Formula; System; Functional; Remark; Electric quadrupole coupling constant C_Q of the O-17 nucleus [MHz]; Quadrupolar asymmetry parameter ηQ
underdense amorphous InGaZnO₄ of density 5.24 g/cm³; "O atom (bonded to 2 In and 1 Ga; to 2 In, 1 Ga and 1 Zn without the defect; 3.73 Å from the defect) at interstitial H (charge +1; as a hydroxyl; nearest metals In at 2.8 Å, Zn at 2.9 Å, In at 3.0 Å, Zn at 3.0 Å and In at 3.1 Å)"; r²SCAN; "such values missed their lab check; a learned potential made the glass; includes a lasting rearrangement of the glass"; 5.21; 0.45